First-principles data

Formula & System & Theory & Remark & Hf 4f7/2 binding energy (referenced to the vacuum level of the adsorbate-free surface, calibrated to one measured line) [eV] \\
\hline
bare monoclinic HfO2(001) & surface Hf atom (bonded to 6 O, and to Cl of the adsorbate; 1.2 Å below the adsorbate-free surface's top heavy atom) beside reacted SiCl4 (split into Cl3Si (on Hf and O) and Cl (on Hf)), coverage 0.95 per nm² & HSE06 ΔSCF on r2SCAN+rVV10 geometries & its lab check passed, but had no case like this; the surface is metastable, as it has a lower form; includes a rearrangement of the slab; its calibration, in a metal, may not carry over; other products may be lower; less sure for a transition metal in a compound & 22.53 \\